- the reaction ZrI4* + H* → ZrI3* + HI* on Si-terminated ZrSi2(021) (axes c < a < b): rev-vdW-DF2 (remark: the saddle is mainly another motion than the bond's breaking) Zr-I distance in the transition state (breaking bond) 4.26 Å, I-H distance in the transition state (forming bond) 1.64 Å, magnitude of the transition state's imaginary frequency (rigid slab) 88 cm-1, net Bader charge on the adsorbate in the transition state 0.07 e, zero-point correction to the forward barrier -0.04 eV